First-principles data

Task: estimate the r2SCAN meta-GGA result for CaSn2Te3 in P-3m1 (temperature: 300, doping: 20).
Answer: Fermi surface complexity factor at 300 K for a hole concentration of 10²⁰ cm⁻³ 1.1, (S²σ)_max for hole doping (CRTA, τ = 10 fs, T = 300 K) 1.7 μW/(cm K²), maximum p-type power factor along the best axis at 300 K (τ = 10 fs) 2.3 μW/(cm K²) and p-type PF_best/PF_worst at 300 K and the optimal doping for the best axis 3.4